Calculated properties

[ωB97M-V/SMD//B3LYP-D4] HF2⁻ attack on Si(OH)2F-OH in aqueous solution with Si–O bond cleavage, with 3 extra explicit water molecules and 1 M etchant, via an associative route (remark: this method missed its lab check): electronic energy of the product complex relative to the separated reactants = -94.0 kJ/mol
[DFT-HSE06] alpha-quartz SiO2, C(Si)–H(i) complex, charge 0, spin 1/2, about C1 symmetry, nucleus: O with 1 C at 1.37 Å and 1 Si at 1.65 Å, 1.37 Å from the atom with the most spin (remark: this charge is never the stable one): principal ¹⁷O hyperfine value (smallest in size) = 5.85 MHz, principal ¹⁷O hyperfine value (middle in size) = 6.76 MHz, principal ¹⁷O hyperfine value (largest in size) = -43.8 MHz, core-polarization part of the isotropic ¹⁷O hyperfine coupling = 11.9 MHz
[r²SCAN+rVV10] polar o-phase (Pca21) Hf0.5Zr0.5O2 (011) film with 12 layers of metal ions and vacuum on both sides, polarization along the c axis, alternating Hf/Zr layers, per 37 Å² surface cell: 3 adsorbed H2O per side, 1 H⁺ moved from the positive to the negative side (remark: not checked against measurements): mean bond length of O bound to 3 cations (at the polarization's negative face) = 2.10 Å, mean Bader charge of O bound to 3 cations (at the polarization's negative face) = -1.31 e, mean bond length of OH bound to 1 cation (at the polarization's negative face) = 2.09 Å, mean Bader charge of OH bound to 1 cation (at the polarization's negative face) = -0.68 e, mean bond length of OH bound to 2 cations (at the polarization's negative face) = 2.21 Å, mean Bader charge of OH bound to 2 cations (at the polarization's negative face) = -0.71 e
[transition-state theory on optB88-vdW//r²SCAN+rVV10] clean Pt(111) surface, tetrakis(dimethylamido)hafnium adsorbed on a full inhibitor layer of aniline (bound by aniline → aniline*; 1.8 per nm²), less one molecule per cell,, supercell area of 1.67 nm² (remark: not checked against measurements; with estimated vibrations): Arrhenius activation energy of molecular desorption (250 °C) = 2.18 eV, log10 of the rate constant of molecular desorption in s⁻¹ (150 °C) = -3.1, log10 of the rate constant of molecular desorption in s⁻¹ (250 °C) = 1.9, log10 of the rate constant of molecular desorption in s⁻¹ (350 °C) = 5.3
[DFT-r2SCAN] diamond cubic Si (Fd-3m), As on Si's site next to interstitial C, in its lowest form at each charge: transition level above valence band (0/-1) = 0.55 eV, pressure coefficient of the transition level's height above the valence band (0/-1) = -12 meV/GPa, pressure coefficient of the transition level's depth below the conduction band (0/-1) = -5 meV/GPa
[harmonic transition-state theory on RPBE//rev-vdW-DF2] decomposition of adsorbed CH3C(C)NCCHN to adsorbed CH3C(C)NC and adsorbed HCN on Al/Co-terminated CoAl(110): log10 of the forward rate constant in s⁻¹ (200 °C) = 2.0, log10 of the forward rate constant in s⁻¹ (300 °C) = 4.1, log10 of the forward rate constant in s⁻¹ (400 °C) = 5.5
[DFT-HSE06] a-HfO2/a-In3GaZn2O8 interface with a nearby oxygen vacancy, in the amorphous In3GaZn2O8, 0.5 Å away from interface 1 (remark: one site in one model; one charge is only metastable; the glass itself may hold the carrier; a lower structure may be missing; this method missed its lab check): transition level above valence band of amorphous In3GaZn2O8 (+2/+1) = 2.39 eV
[DFT-r2SCAN] amorphous phase of In-Ga-Zn-O with 3:1:2 cation stoichiometry, O atom (bonded to 1 In and 3 Zn; 3.48 Å from the defect) at an O vacancy (charge 0; the missing O was bonded to 3 In; nearest metals In at 1.3 Å, In at 1.9 Å, In at 2.6 Å, In at 3.6 Å and Zn at 3.8 Å) (remark: such values missed their lab check; a learned potential made the glass): quadrupole coupling C_Q of ¹⁷O = 1.48 MHz, field-gradient asymmetry η = 0.51
[rev-vdW-DF2] 5-layer stack of WS2 in AbA CaC AbA BcB CaC stacking, stacking listed bottom to top, anions in uppercase (remark: not checked against measurements): lattice constant (fixed at the lone layer's) = 3.170 Å, interlayer binding energy (per interface) = 22.54 meV/Å², electrostatic potential step (vacuum above minus below) = -122.3 mV, out-of-plane 2D polarization (positive upward) = -1.083 pC/m
[r²SCAN+rVV10] amorphous InGaZnO4 with 6.9 OH per nm², band of the bend of OH bonded to Ga (the lower in wavenumber of 2 such; one mode per cell), 1.2 nm² cell (remark: not checked against measurements; one small patch, and a learned potential made the glass): infrared intensity (per cell, field normal to the surface) = 33 km/mol
[DD-r²SCAN] rutile GeO2 (P42/mnm), As on Ge's site next to a vacancy of O, in its lowest form at each charge (remark: not checked against measurements): relaxation volume (charge -1, Fermi level at the valence band top) = 6.3 Å³, relaxation volume (charge -1, Fermi level at the conduction band bottom) = -2.1 Å³, slope of the formation energy with tensile biaxial strain in the (001) plane (charge -1, Fermi level at the valence band top) = -159 meV/%, slope of the formation energy with tensile strain under uniaxial stress along [100] (charge -1, Fermi level at the valence band top) = -42 meV/%
[DFT-r2SCAN] midpoint of the 1/6[11-2](111) slip path in a random fcc Ag0.917In0.083 alloy, no solute redistribution (remark: rough): expansion normal to the fault = 0.07 Å
[r²SCAN-D4//ωB97X-D3(BJ)] gas-phase dissociation MgCl(NMe2) → MgCl + NMe2 (remark: not checked against measurements): bond dissociation energy at 0 K = 2.54 eV
[r²SCAN+rVV10] H-covered GaN(0001)-2×2 with N adatoms, neutral Y atom on Ga's site, 1.05 nm² cell (remark: this method missed its lab check): segregation energy from the fifth atomic layer to the top atomic layer (a covered site) (negative if favourable) = 0.38 eV, segregation energy from the fifth atomic layer to the top atomic layer (a site that bears an adatom) (negative if favourable) = -1.63 eV, segregation energy from the fifth atomic layer to the third atomic layer (negative if favourable) = -1.38 eV
[DFT-r2SCAN] Σ33 (441)[1-10] symmetric tilt grain boundary in fcc Al (remark: this method missed its lab check): grain boundary energy = 0.59 J/m², excess volume per area = 0.36 Å
[PBEsol on HSE06 geometries] beta-Ga2O3 (C2/m), vacancy of O, charge +1, spin 1/2, on the O site with 3 Ga at a mean 1.91 Å, about Cs symmetry, nucleus: O with 4 Ga at 1.87 to 2.07 Å, 1.87 Å from the atom with the most spin (remark: this charge is never the stable one): isotropic ¹⁷O hyperfine coupling a = -31.7 MHz, axial ¹⁷O hyperfine coupling b (A∥ = a + 2b) = -5.40 MHz, quadrupole coupling eQVzz/h of ¹⁷O = -2.82 MHz, net spin on the atom (in its Voronoi cell) = 0.035 electrons
[a mean-field microkinetic model on r²SCAN+rVV10//rev-vdW-DF2 (worse than guessing on published processes)] Ir(acac)(CO)2/purge/Al(CH3)2Cl/purge/H2/purge cycle for thermal IrAl ALD on the Al/Ir-terminated IrAl(110) substrate, doses: 10 Pa for 2 s then 100 Pa for 10 s then 100 Pa for 10 s, with 5 s purges, acac: acetylacetonate (remark: this model missed its lab check; growth from the precursor alone may be false; the model has no sink for the precursor's carbon, so any that stays limits growth; some by-products' volatility is assumed; no growth of IrAl, with solid Al2O3 favoured; that may be false, as this functional puts deposition too far uphill; not yet steady): net Al growth per cycle (200 °C) = 0.011 atoms/nm², net Ir growth per cycle (200 °C) = 0.011 atoms/nm²
[r²SCAN+rVV10] one W atom on free-standing pristine monolayer 1H-MoTe2, at the transition state for passing through: distance from the sheet's mid-plane = 2.74 Å, Bader charge of W = 0.39 e, Hirshfeld moment of W = 2.62 μB, net spin moment = 4 μB, shortest W-Te distance = 2.54 Å, shortest W-Mo distance = 2.77 Å
[B2GP-PLYP-D3(BJ)//ωB97X-D3(BJ)] gas-phase dissociation GeCl3(OtBu) → GeCl2(OtBu) + Cl (remark: not checked against measurements): bond dissociation energy at 0 K = 3.85 eV
[r²SCAN+rVV10//rev-vdW-DF2] 1,3-cyclohexadiene adsorbed on Rh(111), chd: 1,3-cyclohexadiene (remark: the same calculation in rev-vdW-DF2 missed its lab check on binding energies; the slab's lower magnetic state isn't used): harmonic free energy of adsorption at 10 Pa (200 °C) = -1.45 eV, harmonic free energy of adsorption at 10 Pa (300 °C) = -1.17 eV, harmonic free energy of adsorption at 10 Pa (400 °C) = -0.88 eV
[HSE06 on r²SCAN geometries] amorphous phase of In-Ga-Zn-O with 3:1:1 cation stoichiometry, In atom (bonded to 5 O at 1.99 to 2.51 Å), melt-quench model no. 3, without defects (remark: such values missed their lab check, which had only other elements; a learned potential made the glass): quadrupole coupling C_Q of ¹¹⁵In = -421 MHz
[optB88-vdW//r²SCAN+rVV10] clean Si0.5Ge0.5(100)-p(2×2) with buckled dimers, reaction PCl3 → PCl2* + Cl*, supercell area of 1.22 nm² (remark: not checked against measurements; one random arrangement of the alloy): reaction energy (from the separated reactants to the adsorbed products) = -2.66 eV
[optB88-vdW//rev-vdW-DF2] conversion of surface-bound Zn(C2H5)2F and MoOF3 into surface-bound MoO(C2H5)F3 and Zn(C2H5)F on Mo(110) (remark: the same calculation in rev-vdW-DF2 missed its lab check; a bond is so stretched that an adsorbate may be little more than its pieces; the barrier may be far too high, as the path may not begin at the reactant's lowest pose; only an estimate, as no saddle converged): activation barrier from the separately adsorbed reactants = 1.29 eV
[DFT-PBEsol] O-deficient, Al-doped monoclinic Hf0.5Zr0.5O2 (P21/c), 6.25% of cation sites holding Al and 1.56% of O sites empty for charge neutrality, Hf15Zr15Al2O63 SQS supercell, one configuration, matched to the polar phase's (001) plane at +2% biaxial strain, own lowest-energy orientation (remark: not checked against measurements): mean static permittivity (at fixed strain) = 18.9, static permittivity normal to the film (at fixed strain, with its long axis in the film's plane and its twofold axis in the film's plane) = 21.3, mean optical permittivity = 4.99, lowest principal static permittivity (at fixed strain) = 16.1, middle principal static permittivity (at fixed strain) = 19.0, highest principal static permittivity (at fixed strain) = 21.5